Formula & Space group & System & Theory & Remark & Result \\
\hline
arsenic(III) selenide (As2Se3) & C2/m, No. 12 & arsenic-site boron (6-fold site), on 1 of 12 sublattice sites & r2SCAN+rVV10 & - & cell parameter a 13.63 Å; length of lattice vector b 3.717 Å; unit cell dimension c 9.571 Å; average bond length at the dopant site (6 nearest neighbors) 2.523 Å; lattice volume change on a per-atom basis 0.115 % \\
Li9Mg2CoO3 & P-3m1 & - & DFT-PBEsol & - & largest single-site spin moment (m_max) 1.442 μB \\
SrAg2Zn & R3m, No. 160 & (11-20) face, 6.8 Å slab & DFT-PBEsol & doubtful: the cells may differ in a second way, such as a distortion that only some of them made, so their differences needn't come from the stated change & γ_surf 0.8 J m⁻² \\
CaSc2In3 & P4/mmm, No. 123 & - & PET-OMAD-S (machine-learned potential) & - & volume per atom 23 Å³ per atom \\
Ti2MoMn3 & - & thin (110)-oriented layer, film thickness ~8 Å & DFT-PBEsol & - & magnetic moment 0.4 μB/atom \\
WV3Se8 & Cm, No. 8 & two-dimensional crystal, number of layers: 1 & r2SCAN+rVV10 & doubtful: it includes the strain energy of another functional's geometry & E_form -0.7 eV/atom \\
Nb2CuSn & P4/mmm & neutral Nb vacancy, 32-atom cell, from the pure elements & DFT-r2SCAN & - & defect formation energy 1.4 eV \\
molybdenum dioxydichloride (MoO2Cl2) & - & oxygen-site hydrogen (site 2 of 2) in a sheet, on 1 of 8 sublattice sites & r2SCAN+rVV10 & - & theoretical gap between the highest occupied and lowest unoccupied levels 0.652 eV \\
La2Rh2Au & P4/mbm, No. 127 & neutral native lanthanum interstitial, 30 atoms per supercell, pure elements as reference & PET-OMAD-S (machine-learned potential) & - & defect formation energy 0.6 eV \\
PbCdSn3Te5 & Cm & - & DFT-r2SCAN & - & E_form -0.3 eV/atom \\
CuGe2As3 & Imm2, No. 44 & - & PET-OMAD-S (machine-learned potential) & - & bulk modulus B0 68 GPa \\
ordered CoIn0.2Al0.8 & P4/mmm, No. 123 & - & PBEsol+SOC & - & N(E) within ~0.2 eV of EF 0.443 states/eV per atom \\
Sc3CoAl3Sn2 & P-62m, No. 189 & (10-10) face, 18.0 Å slab & vdW-DF3-opt1 & doubtful: it includes the strain energy of another functional's geometry & γ_surf 1.2 J m⁻² \\
Ca3Au2Ga7 & C2/m, No. 12 & calcium-site scandium (16-fold site), on 1 of 9 sublattice sites & DFT-HSE06 & - & N(E) within ~0.4 eV of EF 0.296 states/eV per atom \\
Y4Al4O11 & Pm, No. 6 & yttrium-site zirconium (site 1 of 4), on 1 of 8 sublattice sites & DFT-HSE06 & - & theoretical largest eigenvalue gap in the neighborhood of the Fermi level 2.915 eV; theoretical gap between the highest occupied and lowest unoccupied levels 1.810 eV; total magnetization of the cell 1 μB; largest single-site spin moment (m_max) 0.536 μB \\
TaNb2MoW12 & Fmmm, No. 69 & - & PET-OMat-S (machine-learned potential) & - & E_form 0.0 eV/atom \\
PdAu4Ag4 & I4/mmm, No. 139 & silver-site platinum, on 1 of 12 sublattice sites & r2SCAN+SOC & - & N(E) within ~0.4 eV of EF 0.291 states/eV per atom \\
Ti2CrZn & P4/mmm, No. 123 & - & PET-OMat-S (machine-learned potential) & - & bulk modulus B0 120 GPa \\
PdCu8 & - & thin (100)-oriented layer, roughly 12 Å in thickness, corresponding to a {110} face of the cubic parent & DFT-PBEsol & - & work function φ 4.6 eV \\
Cu3Co2Pt4 & C2/m, No. 12 & - & EAM (force field) & - & bulk modulus B0 198 GPa \\
Sn5TeSe5 & P-1, No. 2 & neutral antisite selenium on the tin sublattice (site 1 of 3), 33-atom supercell & DFT-HSE06 & - & N(E) within ~0.4 eV of EF 0.337 states/eV per atom \\
Cd4ZnS5 & R3m & (11-20) surface, 4.0 Å film & DFT-r2SCAN & - & conduction band minimum below the vacuum level 3.7 eV \\
CoPt3Cu2 & Pmm2, No. 25 & - & DFT-HSE06 & - & theoretical E_gap 0.0 eV \\
Ca3Cu2O4Br2 & I4/mmm, No. 139 & two-dimensional crystal, number of layers: 1 & HSE06+D3(BJ) & - & N(E) within ~0.2 eV of EF 0.109 states/eV per atom \\
Ag2HgGeSe2Te2 & Fmm2 & - & DFT-PBEsol & - & minimum optical phonon frequency ω_min at the Γ point (imaginary modes negative) 14.01 cm⁻¹ \\
LaH2I & P-3m1, No. 164 & two-dimensional crystal, number of layers: 1 & MS-PBEl & - & mh* (harmonic average over directions) 3.148 m_0 \\
Sc3Cu & Pnma, No. 62 & (010) face, 4.3 Å slab & DFT-PBEsol & - & work function φ 3.1 eV \\
strontium tungsten oxide (SrWO4) & P2/c, No. 13 & (010) face, 17.3 Å slab & DFT-HSE06 & - & theoretical lowest direct band-gap energy E_dir 5.010 eV \\
Ir8Ni & I4/mmm, No. 139 & - & DFT (LDA) & - & minimum optical phonon frequency ω_min at the Γ point (imaginary modes negative) 112.9 cm⁻¹ \\
Zn4Se5O3 & P-43m, No. 215 & - & DFT-r2SCAN & - & volume per atom 17 Å³ per atom \\
Y4Au3Zn & P4/mmm, No. 123 & (110) face, 5.0 Å slab & vdW-DF-cx & - & work function φ 2.7 eV \\
LaRhNiSnSb & P4/nmm, No. 129 & (100) face, 6.6 Å slab & DFT-r2SCAN & - & γ_surf 1.2 J m⁻² \\